Simulation summary

compound & space group & method & result \\
\hline
Ge₄Se₃S & R3m & r²SCAN+rVV10 & G-modulus 26 GPa; Young's modulus 64 GPa \\
LaBe₂B₂O₆F & Pmn2₁ & r²SCAN+rVV10 & bulk elastic modulus 169 GPa \\
LiVF6 & R-3 & r²SCAN & magnetic moment per atom 0.00 Bohr magnetons per atom \\
Cu₂InAlSeS₃ & P1 & r²SCAN & calculated bandgap 1.03 eV \\